Compound	Space group	System	Theory	Remark	Result
ordered Mg₀.₅Zn₀.₅Te₀.₅Se₀.₅	R3m	point defect F_Te	HSE	-	(+1/-1) defect level above the top of the valence band 1.66 eV; (+1/-1) defect level below the bottom of the conduction band 0.88 eV
CaAl₄O₇	C2/c	point defect Cl_O, 8f (0.12, 0.25, 0.65)	r2SCAN with HSE06 band edges	-	unpaired electron count at charge +1 0.00; unpaired electron count at charge 0 1; unpaired electron count at charge -1 0.00
HgPbP₁₄	Pnma	point defect C_P, 4c lattice site at (0.09, 0.25, 0.39) in reduced coordinates	r2SCAN with HSE06 band edges	further charges may be stable	ZPL position for electron capture by a center of charge 0 1.37 eV; Franck–Condon shift for electron capture at charge 0 0.23 eV; mean phonon energy ħω for electron capture at q = 0 46 meV; Huang–Rhys factor S (lower bound, electron capture, q = 0) 5.0; classical barrier for nonradiative electron capture in the 0 charge state 1.42 eV; E_em (radiative e⁻ capture, initial charge 0) 1.14 eV
MgPd₄Au₃ (101)	I4/mmm	top layer half a layer of Au, then Pd, Au, Pd and Au and, on the other side, top layer half a layer of Au, then Pd and Mg	r²SCAN	-	avg. surface energy γ_s 1.54 J m-2; mean surface stress (f_xx + f_yy)/2 (tension positive) 1.5 N/m
rutile TiO₂	P4₂/mnm	point defect Alᵢ	r2SCAN with HSE06 band edges	further charges may be stable	(+3/+2) defect level above the top of the valence band 3.21 eV; (+3/+2) defect level below the bottom of the conduction band 0.17 eV
ordered HgSe₀.₂₅S₀.₇₅	Pmn2₁	-	r2SCAN+rVV10	-	Hg–S nearest-neighbor distance 2.55 Å; Hg–Se nearest-neighbor distance 2.65 Å
corundum (Al₂O₃)	-	point defect Ga_Al	r2SCAN with HSE06 band edges	-	(0/-2) defect level above the top of the valence band 7.60 eV; (0/-2) defect level below the bottom of the conduction band 0.49 eV
ScTaRu2	P4/mmm	(001) surface, ending in half a plane of Sc over Ru	r²SCAN	-	E_vac − E_F 2.67 eV